[DFT (r2SCAN)] Mg2Ag2Al (Immm): main component V_zz of the EFG tensor at Mg = -0.59 ×10²¹ V/m², Mg-site field-gradient asymmetry parameter = 0.36, magnitude of the Mg quadrupole coupling constant = 2.85 MHz, Mg NQR frequency ν_NQR (highest line) = 0.833 MHz, main component V_zz of the EFG tensor at Ag = 9.25 ×10²¹ V/m², Ag-site field-gradient asymmetry parameter = 0.65
[r2SCAN+rVV10] C20H14I2N4O2 (P-1): main component V_zz of the EFG tensor at O = -14.0 ×10²¹ V/m², O-site field-gradient asymmetry parameter = 0.36, magnitude of the O quadrupole coupling constant = 8.67 MHz, O NQR frequency ν_NQR (highest line) = 2.54 MHz, main component V_zz of the EFG tensor at I = 135 ×10²¹ V/m², I-site field-gradient asymmetry parameter = 0.01
[r2SCAN+U] Ni2MnPtO8 (P2/m): main component V_zz of the EFG tensor at Ni = -0.52 ×10²¹ V/m², Ni-site field-gradient asymmetry parameter = 0.20, magnitude of the Ni quadrupole coupling constant = 2.03 MHz, Ni NQR frequency ν_NQR (highest line) = 1.02 MHz, main component V_zz of the EFG tensor at Mn = -3.17 ×10²¹ V/m², Mn-site field-gradient asymmetry parameter = 0.30
[DFT (r2SCAN)] TiV2B2 (P4/mbm): main component V_zz of the EFG tensor at Ti = 2.54 ×10²¹ V/m², Ti-site field-gradient asymmetry parameter = 0.00, magnitude of the Ti quadrupole coupling constant = 15.1 MHz, Ti NQR frequency ν_NQR (highest line) = 3.25 MHz, main component V_zz of the EFG tensor at V = 0.82 ×10²¹ V/m², V-site field-gradient asymmetry parameter = 0.37